Computed values

PW91 gives RuCo (P2/m, No. 10) a density of states within about 0.2 eV of the Fermi level of 1.466 states/eV per atom, a spin polarisation near the Fermi level of -10.27 % and a largest spin moment on one atom of 1.238 μB.
WC predicts that a Cu3Au-type PdCu3(111) slab (6.4-Å-thick slab) (remark: doubtful) has a density of states within about 0.2 eV of the Fermi level of 0.357 states/eV per atom.
r²SCAN predicts that a MoAl12(001) slab (Im-3, No. 204) (11.3-Å-thick slab) has a density of states within about 0.2 eV of the Fermi level of 0.410 states/eV per atom.
PBE gives NiCuIn (P3m1, No. 156) a density of states within about 0.2 eV of the Fermi level of 0.497 states/eV per atom.
r²SCAN gives a (111) film of metallic silver (approximately 9 Å thick, with Cu on the outermost Ag sites) a density of states within about 0.2 eV of the Fermi level of 0.297 states/eV per atom.
PBE predicts that a Si3C2Ge(100) slab (I-4m2, No. 119) (4.9-Å-thick slab) has a density of states within about 0.2 eV of the Fermi level of 0.339 states/eV per atom.
RPBE gives an AuCuSn2(10-10) slab (P-3m1, No. 164) (3.7-Å-thick slab) (remark: doubtful) a density of states within about 0.2 eV of the Fermi level of 0.614 states/eV per atom.
r2SCAN+rVV10 predicts that the (010) surface of TiAlAs (Fdd2) (11.1 Å film) has a density of states within about 0.2 eV of the Fermi level of 0.620 states/eV per atom.
LDA predicts that a WMo(001) slab (Imma, No. 74) (13.5-Å-thick slab) (remark: doubtful) has a density of states within about 0.2 eV of the Fermi level of 0.697 states/eV per atom.
r²SCAN gives ScAuSi (P-6m2, No. 187) a density of states within about 0.2 eV of the Fermi level of 0.274 states/eV per atom.
LDA predicts that Au3Zn (Pm-3m, No. 221) has a density of states within about 0.2 eV of the Fermi level of 0.308 states/eV per atom and a mean Fermi velocity of 10.44 10⁵ m/s.
PBEsol predicts that a Pd2GeSi(100) slab (Pmn21, No. 31) (3.5-Å-thick slab) has a density of states within about 0.2 eV of the Fermi level of 0.513 states/eV per atom.